We ran r2SCAN+U on MnTaO3F (Pmn21) and found that its smaller of the donor d-orbital contribution to the VBM and the acceptor d-orbital contribution to the CBM is 63 %.